{"compound": "intermetallic HfZnGa", "space_group": "Imma", "method": "r2SCAN", "Ga 4p orbital occupancy per atom": 2.8, "occupied Ga 4p band centre relative to EF [eV]": -3.77}
{"compound": "silver nickel vanadium sulfide Ag2NiVS4", "space_group": "P-42m", "method": "r2SCAN", "bulk-to-shear modulus ratio": 2.49, "longitudinal wave velocity [km/s]": 3.50, "shear-wave speed cs [km/s]": 1.79, "mean sound speed [km/s]": 2.01, "Debye temperature (ΘD) [K]": 208, "κ_min [W/m-K]": 0.48}
{"compound": "CsNp2Cl6", "space_group": "C2/m", "method": "r2SCAN+rVV10", "hole effective mass along the b axis [m₀]": 3.7, "hole mass mh at 9 degrees from [10−1] [m₀]": 4.5, "hole mass mh at 7 degrees from [101] [m₀]": 22}
{"compound": "yttrium bismuth antimonide Y5Bi4Sb", "space_group": "Immm", "method": "r2SCAN+rVV10", "heat of formation [eV atom⁻¹]": -1.19}
{"compound": "tetragonal perovskite potassium metaniobate", "measured": "KNbO3 (orthorhombic, Amm2): density = 4.617 g/cm³", "method": "r2SCAN", "density [g/cc]": 4.60}
{"compound": "CuSb2", "space_group": "Pnnm", "method": "r2SCAN", "atomic volume [A^3/atom]": 23.1}
{"compound": "intermetallic Y3Au3Al8", "space_group": "C2/m", "method": "r2SCAN", "atomic volume [A^3/atom]": 19.0}
{"compound": "intermetallic Sr3Ag4Sn4", "space_group": "Immm", "method": "r2SCAN", "color coordinate L*": 70, "CIE 1976 a* coordinate": -2, "colour coordinate b*": -5, "chroma (C*ab)": 5}
{"compound": "GeLa4SbTe2", "space_group": "P2/m", "method": "r2SCAN+rVV10", "average Bader volume of La [Å³]": 24.5, "average Bader volume of Ge [Å³]": 38.7, "average Bader volume of Sb [Å³]": 43.2, "average Bader volume of Te [Å³]": 43.8}
{"compound": "KYb(C2O4)2·4H2O", "space_group": "C2/c", "method": "r2SCAN+rVV10", "hull distance [meV per atom]": 33, "cohesive energy [eV atom⁻¹]": 4.82, "density [g/cc]": 2.78, "DFT+SOC formation energy [eV atom⁻¹]": -1.486}
{"compound": "Co2FeSnO6", "space_group": "R3", "method": "r2SCAN", "average spin moment ms per Fe site including the moments it induces [Bohr magnetons]": 4.88}
{"compound": "lithium cobalt scandium fluoride LiCoScF6", "space_group": "P-31c", "method": "r2SCAN+U", "spin splitting between the valence band edges [eV]": 0.81, "absolute difference between majority- and minority-spin CBM energies [eV]": 1.16}